{"formula": "isolated slab with 6 metal-atom layers built from bulk P21/c Hf0.5Zr0.5O2 in the (001) orientation", "case": "Hf/Zr in alternate layers, double-sided adsorption, 1 NH3 per side, cell area 27 Å²", "xc": "HSE06 on r²SCAN+rVV10 geometries", "remark": "not checked against measurements; sensitive to the arrangement of H; the k-mesh can miss a band edge", "electron affinity (from the bulk band edge, face with the higher vacuum level) [eV]": 1.88, "electron affinity (from the bulk band edge, face with the lower vacuum level) [eV]": 1.72}
{"formula": "wurtzite Ga0.75Sc0.25N alloyed with In at 4.17% of the cation sites", "case": "fully relaxed, single Ga34Sc12In2N48 SQS", "xc": "HSE06", "remark": "not checked against measurements", "static permittivity perpendicular to c (at fixed strain)": 10.14, "static permittivity along c (at fixed strain)": 12.19}